Formula	Symmetry	System	Theory	Result
thortveitite-type In2Si2O7	-	-	B3LYP	formation energy from the elements -2.42 eV/atom
BiF3 (0001) surface	P-3c1	-	DFT-r2SCAN	surface energy per unit area 0.41 J/m²
Cd4Te6O13Cl6	P-1	hydrogen at an interstitial site (H_i)	the study of a defect in DD-RSH-CAM (with r2SCAN+rVV10's lattice and size correction)	DD-RSH-CAM acceptor ionisation energy of the defect, measured from the valence band edge 3.88 eV; distance of the deepest charge transition level from the closer band edge, calculated with DD-RSH-CAM 1.95 eV; depth of the hydrogen interstitial donor level below the conduction band edge, from DD-RSH-CAM 1.95 eV; DD-RSH-CAM formation energy of H_i⁺ at the VBM referenced to H2 gas -2.56 eV
PrY7V8O32 (102) surface	I-4	-	DFT-r2SCAN	surface energy per unit area 1.04 J/m²
ordered Hf0.5Zr0.5 (20-21) surface	P-6m2	-	DFT (LDA)	surface energy per unit area 1.97 J/m²
NiZn15Sn16Sb16As16	P1	-	r2SCAN+rVV10	bulk elastic modulus 57 GPa
fluorite-type SrCl2 (110) surface	-	-	r2SCAN+rVV10	surface energy per unit area 0.39 J/m²
Bi5S7	C2/m	face: (2 0 -1)	a learned potential, on slabs that it relaxed and DFT didn't	area-weighted surface energy of the Wulff shape (MLIP-relaxed slabs, no DFT relaxation) 0.39 J/m²; Wulff area fraction of the main facet family from slabs relaxed with a machine-learning potential but not with DFT 22 %; Wulff shape flatness (MLIP-relaxed slabs, no DFT relaxation) 1.226; Wulff shape elongation (MLIP-relaxed slabs, no DFT relaxation) 1.06; equilibrium morphology sphericity (slabs optimised by ML potential, not by DFT) 0.94; area fraction of {20−1} facets in the Wulff shape (MLIP-relaxed slabs, no DFT relaxation) 1 %
CaPdCu	Pnma	-	DFT-r2SCAN	bulk elastic modulus 77 GPa
HfPtSi (013) surface	Pnma	-	DFT-PBEsol	work function Φ 4.39 eV
Ru2SiB2	Cmmm	-	DFT-r2SCAN	ρ 8.17 g/cm^3; E_compound − E_competing phases 374 meV atom⁻¹; cohesive energy 6.01 eV/atom; electronic DOS g(EF) 0.36 per eV per atom
Mg2Si5N8	Cc	gap: HSE06	the Bethe-Salpeter equation (on r2SCAN's bands)	lowest singlet exciton binding energy from the Bethe–Salpeter equation 0.415 eV; E(first non-dark singlet) − E(S1) 0.000 meV
RbY2AgS4	Cmcm	-	r2SCAN+rVV10	ρ 4.26 g/cm^3; E_compound − E_competing phases 22 meV atom⁻¹; cohesive energy 4.97 eV/atom
BiZn8Ga15Ge8N32	I-4	-	r2SCANh	calculated electronic band gap 1.51 eV
Ti3TaAl2C2	P3m1	-	DFT-r2SCAN	mean atomic volume 13.9 Å³/atom
Zr3Ga3Al (113) surface	C2/m	-	DFT-r2SCAN	surface energy per unit area 1.64 J/m²
MnGaGe	P4/nmm	-	DFT-r2SCAN	elongation of the Wulff shape 1.134; ECS flatness 1; proportion of the equilibrium particle surface occupied by the dominant facet type 51 %; weighted surface energy γ̄ (Wulff shape) 1.00 J/m²; formation energy of a 5-nanometer particle 0.011 eV/atom; sphericity of the Wulff shape 0.95
cryolite-type Na3CuF6	-	-	r2SCAN+U+rVV10	bulk elastic modulus 58 GPa
Zr3Pt4 (10-10) surface	R-3	-	DFT-r2SCAN	surface energy per unit area 1.67 J/m²
Ba3Sc2MoO9	P-3m1	oxygen vacancy defect (VO)	the study of a defect (r2SCAN, against HSE06's band edges, with one trapped carrier's self-interaction removed)	ΔHf of the defect at EF = E_VBM + Eg/2 in its most favorable growth limit -1.67 eV
CaCu6In6	Immm	-	DFT-r2SCAN	magnetic moment per atom 0.00 μB/atom
ordered W0.5Mo0.5 (111) surface	Cmmm	-	DFT-r2SCAN	surface energy per unit area 3.28 J/m²
HfPtGe (210) surface	Pnma	-	RPBE	ΔE_ads(CO) at the RPBE level -1.013 eV
Mg7Hg2	P-3m1	-	DFT-r2SCAN	mean atomic volume 21.4 Å³/atom